Calculated properties

When N replacing S (N(S)) (site 2 of 5) in TaHf₂S₅Te (P1, triclinic) (1/20 substitution) is calculated with r2SCAN+rVV10 (remark: doubtful: it includes the strain energy of another functional's geometry), the substitutional energy is 0.3 eV. When the (110) surface of CaNbRh2 (P4/mmm) (11.1 Å film) is calculated with rVV10, the vacuum work function is 3.8 eV. When ordered TiTa₂.₅Nb₀.₅ (I4/mmm, tetragonal) is calculated with r2SCAN+SOC, the N(E) within ~0.4 eV of EF is 1.437 states/eV per atom. When PdFeP (100) (P4/nmm, tetragonal) (10.8 Å thick layer) is calculated with HSE06, the calculated energy gap is 0.0 eV. When MnLiSb (P4/nmm, tetragonal) is calculated with mTASK, the maximum site-projected spin moment is 4.515 μ_B. We ran r2SCAN+SOC on CsCl-type LuCd (Pm-3m) and found that its N(E) within ~0.2 eV of EF is 0.638 states/eV per atom and its mean Fermi speed is 5.648 10⁵ m/s. When Au₂Sr₄N (I4/mmm, tetragonal) is calculated with GGA-PBEsol, the elastic stiffness coefficient c33 is 69.60 GPa, the elastic stiffness coefficient c44 is 12.81 GPa, the ν_VRH is 0.307, the polycrystalline longitudinal elastic wave velocity vl is 3.186 km/s, the S-wave velocity of the polycrystalline material is 1.682 km/s and the Debye temperature from elastic wave velocities is 183.2 K. We ran HSE06 on a slab model of the (101̄0) surface of SnFe₃ (thickness ≈ 9 Å, Ge substituted for the outermost Sn) and found that its calculated energy gap is 0.0 eV. When a sheet of HfSbS4 (C2/m) (1 layer) is calculated with r2SCAN+D3(BJ), the enthalpy of formation is -1.0 eV atom⁻¹. We ran HSEsol on LiNa₃B₄C₄ (P6̄m2, hexagonal) and found that its calculated energy gap is 0.5 eV. When AgPdY₂ (110) (P4/mmm, tetragonal) (9.9 Å thick layer) is calculated with PBEsol+DMFT, the long-time d-shell moment in the paramagnet (maximum over sites) is 0.000 μ_B, the largest equal-time local magnetic moment of any d shell is 0.771 μ_B and the mass enhancement m*/m is 1.002. When SnAg₃ (0001) (P6₃/mmc, hexagonal) (7.1 Å thick layer) is calculated with r²SCAN (remark: doubtful: the k-mesh, or the interpolation on it, may be too coarse), the vacuum work function is 4.5 eV.